Computed values

| crystal | symmetry | case | method | result |
|---|---|---|---|---|
| Ga3AlAs3N | #160 | - | HSE06 | volume 19.8 Å³/atom |
| ScHf3N2S2 | P3m1 | - | PBEsol | lowest optical phonon at the zone centre (negative if imaginary) 84.15 cm⁻¹; resistivity from phonons at 300 K (in the basal plane) 22.95 μΩ cm; resistivity from phonons at 300 K (along c) 50.84 μΩ cm; electron-phonon coupling constant λ 0.479; electrons' mean free path at 300 K 5.701 nm |
| In2OTe2 | #109 | - | r2SCAN | mean electron mass 0.20 m_e |
| Ti3NbCN3 | #123 | - | HSE06 | volume 9.8 Å³/atom |
| Au2In2Sb | P-3m1 | - | BEEF-vdW | volume 26.1 Å³/atom |
| Au-Cu compound Au5Cu | #123 | - | HSE06 | density of states within about 0.2 eV of the Fermi level 0.248 states/eV per atom |
| AlBNP | P3m1 | -1.5% biaxial strain in the (0001) plane | PBEsol | volume 11.1 Å³/atom |
| La2YLuO6 (lanthanum yttrium lutetium oxide) | #187 | - | r2SCAN+D3(BJ) | mean electronic relative permittivity 3.409; long-wavelength refractive index (mean over directions) 1.846; birefringence (extraordinary less ordinary index) 0.233 |